According to r2SCAN, tetragonal MnCa2O4 in I4/mmm (on the lattice of Ca2TaO4) has a density of states within about 0.2 eV of the Fermi energy of 0.216 states/eV per atom, a spin polarisation of the electronic states near the Fermi level of -4.76 % and a largest single-site spin moment (m_max) of 2.692 μB. Measurements on unstrained MnCa2O4 (tetragonal, I4/mmm) find an ordered moment of 2 μB (for Mn, 4.2 K).